DFT results

At the GGA-PBEsol level, tetragonal Pt₂Ni₂Si₃Ge (space group I4mm) shows a ΔH_mix relative to PtNiSi₂ (P4mm) and PtNiGe₂ (P4mm) of 7.528 meV atom⁻¹.